Computed values

r2SCAN+rVV10 gives C6H9NO6 (Cc) an average Bader charge of C of 1.00 e, an average Bader charge of H of 0.29 e, an average Bader charge of O of -1.25 e and an average Bader charge of N of -1.07 e.

r²SCAN gives Pt2Sr2Ba (P4/mbm) an absorption cross section per unit volume of a small sphere in water from 400 to 700 nm of 21 μm²/μm³ and an absorption cross section per unit volume of a small sphere in water from 700 to 1350 nm of 6.1 μm²/μm³.

r²SCAN predicts that Cu3ZnAl2 (Imma) has an elastic constant C11 of 253 GPa, an elastic constant C12 of 131 GPa, an elastic constant C13 of 30.9 GPa, an elastic constant C22 of 163 GPa, an elastic constant C23 of 123 GPa and an elastic constant C33 of 256 GPa.

r²SCAN gives Sn6Mn6Lu (P6/mmm) a calculated band-gap energy of 0.00 eV.